Computed values

In₂Se₃ in Cc
functional: phonons at Γ and the response to a field (r2SCAN+rVV10)
ε_static as supplied to AMSET: 11.3
effective polar optical phonon energy ħω_po: 18 meV

Bi₂MnPdO₆ in C2/c
functional: r2SCAN+U
remark: the magnetic order is undecided
maximum atomic magnetic moment μ_max: 2.89 μB
net magnetization: 0.47 T
energy of the lowest non-ferromagnetic order relative to the ferromagnetic state: 2 meV per magnetic atom

ZnAlAsS in R3m
functional: Boltzmann equation in r2SCAN+rVV10
r2SCAN BTE coherent share of κ_lat at 300 K: 0.47 %
lattice thermal conductivity anisotropy ratio κ_max/κ_min at 300 K (BTE, r2SCAN): 1.07
lowest directional κL at 300 K (r2SCAN, phonon BTE): 18.41 W/mK
⟨Γ/ω⟩ (phonon BTE, r2SCAN, 300 K): 0.98 %
average κ_lat (r2SCAN+vdW, 300 K): 19.25 W/mK

Er₂NiS in Cmcm
functional: anisotropic Eliashberg theory in r2SCAN
anisotropic Eliashberg Tc with the r2SCAN functional (incl. SOC correction, if any): 2.0 K